Simulation summary

crystal; space group; method; atomic volume [Å3/atom]
Cd5Hg2STe6; Cm; Stillinger-Weber (force field); 32.5